Simulation summary

crystal; symmetry; theory; remark; mixing energy relative to Fe and Ni in the Fm3̄m structure [meV/atom]
L12 Fe3Ni; Pm-3m; MACE-MPA-0 (machine-learned potential); doubtful: the cell and its end members may not have kept one structure; -45.73